Computed values

Q: What does r2SCAN give for Bi4 Pb2 Sb2 Te11 (R-3m)?
A: The net magnetization is 0.00 μB per atom.

Task: estimate the r2SCAN result for Co1 Zr1 (Cmcm).
Answer: net magnetization 0.00 μB per atom